When cubic Ti<sub>3</sub>Mn (No. 221) is calculated with SevenNet-0 (machine-learned potential), the softest optical mode frequency at q = 0 (negative if unstable) is 62.77 cm^-1.